Within r²SCAN, the point defect v(O)× in spinel cadmium gallate (space group Fd3̄m, cubic) (μ_O at the O-rich limit) is found to have a formation enthalpy of 4.17 eV.
Within VASP (PBEsol), Si, doped with 10^19.55 cm⁻³ B, grown at 1200 °C is found to have a log10 of the p-type carrier density in 1/cm³ of 19.55, a log10 of the compensating charge concentration in cm⁻³ of 13.11 and a log10 of the solid solubility limit in atoms/cm³ of 20.22.
10^20.11 cm⁻³ Ga-doped Ge–16 at.% Si grown at a temperature of 800 °C was studied in our DFT code (r²SCAN), where its log10 of the p-type carrier density in 1/cm³ equals 20.11 and its thermodynamic supersaturation equals -0.481 eV.
the lanthanum uranium telluride LaUTe₂ (space group P4/mmm, tetragonal) was studied in r²SCAN, where its average volume per atom equals 32.9 Å^3/atom.
Within our DFT code (PBE), Ga₃InAs₄ strained by +0% and capped with GaInPAs, cation layer first (remark: positive if it keeps its carrier in the second material) is found to have a CBM offset of 0.199 eV.
Within r²SCAN, the W-Be compound WBe₁₂ (space group I4/mmm, tetragonal) is found to have a crystallographic density Dx of 4.47 g cm⁻³, an energy above the convex hull of competing phases of -30 meV per atom, an atomization energy per atom of 4.23 eV/atom and a DOS at the Fermi level of 0.09 per eV per atom.
the radium nickel arsenide RaNi₂As₂ (space group I4/mmm, tetragonal) was studied in r²SCAN, where its magnetization M equals 0.00 μB/atom.
AlN containing the Na–O defect complex was studied in HSE06 momentum matrix elements and transition energies, where its radiative capture coefficient Cn equals 0.280 10⁻¹³ cm³/s.
The (211) surface of Ac2AgAu (space group Fm-3m) was studied in GGA-PBE, where its work function φ equals 2.84 eV.
the sodium gold scandium oxide Na₈AuSc₇O₁₆ (space group C2/m, monoclinic) was studied in r²SCAN, where its formation enthalpy equals -2.78 eV/atom.
the lithium calcium antimonide LiCaSb (space group Pnma, orthorhombic) was studied in the study of doping limits (r²SCAN, against HSE06's band edges), where its n-type Fermi-level pinning position below the conduction band edge equals -0.38 eV and its p-type pinning level E_pin − E_VBM equals -1.15 eV.
In experiments on CuCsTeS3 (cubic), the band gap is 2.15 eV. Within HSE, CuCsTeS₃ (space group P2₁3, cubic) is found to have a calculated bandgap energy of 2.77 eV.
Within r²SCAN+D4, the gallium aluminum sulfide GaAlS₃ (space group P3̄m1, trigonal) is found to have a calculated lowest direct bandgap of 2.37 eV.
Experiment gives LaAsO4 (P21/c) a formation enthalpy of -1556.9 kJ/mol (298 K). monazite-type lanthanum arsenate was studied in r²SCAN+rVV10, where its formation enthalpy equals -2.66 eV/atom.
Within PBE barriers and bonds in kinetic Monte Carlo, Cu on Pd(100) at −2% strain, at 290 K and 0.001 ML/s is found to have a log10 of the island density in cm⁻² of 12.84 and a bare seed fraction at 1 ML of 0.691 %.
The (110) surface of ZrNi (space group Pm-3m) (no spin) was studied in r²SCAN, where its specific surface energy equals 1.50 J/m^2.
BaRh3B2 (space group P6/mmm) was studied in GGA-PBE, where its crystallographic density Dx equals 9.08 g cm⁻³, its energy above the convex hull of competing phases equals 11 meV per atom, its atomization energy per atom equals 5.69 eV/atom and its DOS at the Fermi level equals 0.30 per eV per atom.
AcTlOF₂ (space group P4/nmm, tetragonal) was studied in vdW-DF-cx, where its formation enthalpy equals -3.02 eV/atom.
Within r²SCAN, the thallium aluminum oxide TlAlO₂ (space group Ima2, orthorhombic) is found to have a magnetization M of 0.00 μB/atom.
AlB2-type Ni₂Th was studied in GGA-PBE, where its crystallographic density Dx equals 10.49 g cm⁻³, its energy above the convex hull of competing phases equals 26 meV per atom, its atomization energy per atom equals 5.70 eV/atom and its DOS at the Fermi level equals 1.15 per eV per atom.
the Sm-Th-Al compound SmTh₂Al₆ (space group P6/mmm, hexagonal) was studied in r²SCAN, where its average volume per atom equals 23.4 Å^3/atom.
SrMgH4 (space group Cmc21) was studied in rev-vdW-DF2, where its crystallographic density Dx equals 2.60 g cm⁻³.
YSF (space group P63/mmc) (face: (0 0 1)) was studied in r²SCAN, with faces that a learned potential relaxed and DFT didn't, where its E_f (5 nm NP, from slabs relaxed by MLIP, not DFT) equals -3.163 eV/atom.
Within r²SCAN+rVV10, a (101̄0)-oriented surface of hexagonal antiperovskite Ba₃SbN (space group P6₃/mmc, hexagonal) is found to have a valence band maximum below the vacuum level of 3.26 eV.
BaRh (space group Cmcm) was studied in GGA-PBE, where its formation enthalpy equals -0.17 eV/atom.
Within r²SCAN+rVV10, SrMo2N3 (space group P-6m2) is found to have a formation enthalpy of -0.73 eV/atom.
Within VASP (PBEsol), a crystal of GaN with magnesium doping of 10^17 per cm³, thermally annealed at 800 °C following 1380 °C growth at anion share 1 under hydrogen at 10^−2 bar (remark: hydrogen from H2 or its compound with the anion, whichever gives it the lower chemical potential) is found to have an acceptor binding energy of 0.218 eV.
The point defect v(Zn)× in ZnK₂SiO₄ (space group I4̄, tetragonal) was studied in r²SCAN, where its net moment change per monovacancy (ΔM_vac) equals 2 μ_B.
BeCdSiSe₄ (space group I4̄, tetragonal) was studied in r²SCAN+rVV10, where its crystallographic density Dx equals 4.76 g cm⁻³, its energy above the convex hull of competing phases equals 76 meV per atom and its atomization energy per atom equals 3.60 eV/atom.
the holmium scandium chloride HoScCl₆ (space group F222, orthorhombic) was studied in r²SCAN+rVV10, where its crystallographic density Dx equals 3.15 g cm⁻³ and its energy above the convex hull of competing phases equals 7 meV per atom.
Within r²SCAN, the Er-Pt compound Er₃Pt₂ (space group R3̄, rhombohedral) is found to have a crystallographic density Dx of 12.72 g cm⁻³, an energy above the convex hull of competing phases of 12 meV per atom and a DOS at the Fermi level of 0.99 per eV per atom.
Mo₃Nb₂O₁₃Cl₂ (space group Pm, monoclinic) was studied in HSE, where its calculated lowest direct bandgap equals 2.97 eV.